First-principles data

Task: estimate the r²SCAN result for CGe2NV4 (space group P-3m1).
Answer: mean Bader atomic volume of vanadium 9.1 Å3, mean Bader atomic volume of germanium 18.7 Å3, mean Bader atomic volume of carbon 10.8 Å3 and mean Bader atomic volume of nitrogen 10.0 Å3

Task: estimate the HSE result for Ag2CuGaS4 (space group I-4).
Answer: largest magnitude of the magnetisation integrated over one Cu-centred atomic sphere 0.11 Bohr magnetons

Q: What does HSE give for CaCl5CsTl2 (space group Immm)?
A: The computed band gap is 4.98 eV.

Task: estimate the r²SCAN result for Sc2SeS (space group R-3m).
Answer: unscreened Drude plasma frequency ħω_p 3.87 eV, minimum Drude plasma frequency over polarization directions 2.53 eV, position of the lowest plasmon resonance 2.65 eV, above-plasmon transparency window width 0.00 eV, localised surface plasmon Q factor (−ε1/ε2) for 633 nm light 0.89 and solar-weighted absorptance of an optically thick sample 43 %

Task: estimate the r²SCAN result for InRh8 (space group I4/mmm).
Answer: number of electrons in occupied 4d states per Rh atom 8.2, DOS-weighted average of E − EF over occupied Rh 4d states -2.87 eV, number of electrons in occupied 5s states per In atom 1.1, DOS-weighted average of E − EF over occupied In 5s states -6.88 eV, number of electrons in occupied 5p states per In atom 2.2 and DOS-weighted average of E − EF over occupied In 5p states -3.81 eV

Q: What does r²SCAN give for AgF6Rb2 (space group C2/m)?
A: The separation of the two highest valence bands in the VBM spin channel is 0.95 eV.

Task: estimate the r²SCAN result for MgRh2Al2 (space group P4/mbm).
Answer: (ρλ)_max (worst transport axis) 17.5 ×10⁻¹⁶ Ω m²

Task: estimate the r²SCAN result for RhTi3Zn2 (space group P4mm).
Answer: average partial charge on titanium by Bader partitioning 0.92 e, average partial charge on rhodium by Bader partitioning -1.19 e and average partial charge on zinc by Bader partitioning -0.71 e

Task: estimate the r²SCAN result for Y3SbS2 (space group P-3m1).
Answer: average partial charge on yttrium by Bader partitioning 1.72 e, average partial charge on antimony by Bader partitioning -1.75 e and average partial charge on sulfur by Bader partitioning -1.71 e

Task: estimate the HSE result for Ba4NiSbO8 (space group Cmmm).
Answer: computed band gap 2.04 eV

Task: estimate the r²SCAN result for B3LiO9SrY2 (space group P321).
Answer: average volume per atom 12.3 Å³/atom

Task: estimate the r²SCAN result for CMgMnRu2 (space group P4/mmm).
Answer: volume-normalized absorption cross section of a small nanosphere in water (400–700 nm) 14 μm²/μm³ and volume-normalized absorption cross section of a small nanosphere in water (700–1350 nm) 5.3 μm²/μm³

Task: estimate the r²SCAN result for CuSn4Y2 (space group Amm2).
Answer: ΔEf -0.52 eV/atom

Task: estimate the r2SCAN+rVV10 result for C12H28N12O2 (space group P-1).
Answer: average partial charge on carbon by Bader partitioning 0.48 e, average partial charge on hydrogen by Bader partitioning 0.11 e, average partial charge on oxygen by Bader partitioning -1.19 e and average partial charge on nitrogen by Bader partitioning -0.55 e

Q: What does r²SCAN give for FeB-type TiSi (space group Pnma)?
A: The reflectance at 450 nm is 45 %, the reflectance at 550 nm is 49 %, the reflectance at 633 nm is 52 % and the reflectance at 650 nm is 52 %.

Q: What does r²SCAN give for InMgSm (space group P-62m)?
A: The ε2 at 0.5 eV excluding the intraband (Drude) term is 23, the ε2 at 0.75 eV excluding the intraband (Drude) term is 35, the ε2 at 1 eV excluding the intraband (Drude) term is 41, the ε2 at 1.25 eV excluding the intraband (Drude) term is 38, the ε2 at 1.5 eV excluding the intraband (Drude) term is 34 and the ε2 at 2 eV excluding the intraband (Drude) term is 24.